| Crystal | Symmetry | Case | Functional | Calculated E_gap [eV] | experimental value |
|---|---|---|---|---|---|
| ScMnPt2 | I4/mmm | - | r2SCAN+rVV10 | 0.0 | - |
| Au4Ag7Sb | C2/m | (110) surface plane, 11.2 Å film | r²SCAN | 0.0 | - |
| Y2ZnAl | Fm-3m | (110) surface plane, 7.5 Å film | HSE06 | 0.0 | - |
| BaSr2O3 | Immm | - | HISS | 4.6 | - |
| ordered Hf0.5Ti0.5Ag | P4mm | - | HSE06 | 0.0 | - |
| NbCuAl | I4mm | (110) surface plane, 12.2 Å film | HSE06 | 0.0 | - |
| NaIrS2 | P-3m1 | - | HSE06 | 2.2 | - |
| MgIr2O6 | P4_2/mnm | (001) surface plane, 4.6 Å film | HSE06 | 0.0 | - |
| EuZn2Sn2 | P4/nmm | (100) surface plane, 4.5 Å film | HSE06 | 0.0 | - |
| CoCu3Al4 | P4/mmm | (110) surface, 6.2 Å film | WC | 0.0 | - |
| TiHfNbC3 | I4mm | (110) surface plane, 8.9 Å film | r²SCAN | 0.0 | - |
| Hf2CN | P4/nmm | (100) surface plane, 6.4 Å film | PBEsol | 0.0 | - |
| Au3Cu | R-3m | (10-10) surface plane, 8.2 Å film | HSEsol | 0.0 | bulk Au3Cu (ordered L1_2, Pm-3m): band gap 0 eV (metallic, no gap) |
| Th2N2S | P-3m1 | (11-20) surface plane, 8.0 Å film | HISS+SOC | 2.8 | - |
| Ni3C | P6322 | - | HSE06 | 0.0 | - |
| Au2Ag4InSn3 | Amm2 | - | vdW-DF3-opt2 | 0.0 | - |